Computed values

| crystal | case | theory | remark | site-averaged magnitude of the ⁶⁷Zn NMR quadrupolar coupling C_Q (12 such Zn sites) [MHz] | ⁶⁷Zn NMR quadrupolar coupling magnitude abs(C_Q), lowest of 12 Zn sites [MHz] | greatest magnitude of C_Q = e²qQ/h for ⁶⁷Zn among 12 sites where the species is Zn [MHz] | standard deviation (1σ) of the magnitude of the ⁶⁷Zn quadrupolar coupling constant C_Q over 12 Zn sites [MHz] | size of the quadrupole coupling C_Q of ⁶⁷Zn (mean over the 9 sites where it's bonded to 3 O) [MHz] | size of the quadrupole coupling C_Q of ⁶⁷Zn (mean over the 3 sites where it's bonded to 4 O) [MHz] |
|---|---|---|---|---|---|---|---|---|---|
| amorphous In-Ga-Zn oxide (In:Ga:Zn = 1:3:6) | metal atom (of those within 4 Å) whose 1s level changes most at an O vacancy (charge +2) | LAK on r2SCAN geometries | such values missed their lab check; a learned potential made the glass; some sites aren't minima in HSE06; some sites include a lasting rearrangement of the glass | 46.5 | 12.8 | 59.6 | 15.1 | 54.2 | 23.4 |